LDA (VWN) run on TaPd3 [#194] finished: density of states within about 0.4 eV of the Fermi level = 0.463 states/eV per atom
r2SCAN+rVV10 run on Ru2PtGa4 [#139], Ir_{Pt} defect, 1 in every 4 substituted finished: density of states within about 0.4 eV of the Fermi level = 0.331 states/eV per atom
DFT (r2SCAN) run on Na2LiCoH6 [Fm-3m] finished: electron effective mass = 0.93 electron masses
DFT-PBEsol run on YCuIn [#189] finished: formation energy = -0.49 eV per atom